formula & theory & relative energy (starting structure = 0) [eV] \\
\hline
Si: the Si(001) surface with 1 F added and 3 Si removed, structure 32f0e3 & PBEsol & -0.58 \\